Compound	Symmetry	System	Theory	Electronic DOS in a window of about ±0.2 eV centered on the Fermi energy [states/eV per atom]	Spin polarization near the Fermi level [%]	Maximum site-projected spin moment [μ_B]
HfTi2Cr2N5 (hafnium titanium chromium nitride)	No. 160	biaxial ε∥ = +2.4%, (0001) plane	LDA	0.420	10.20	2.490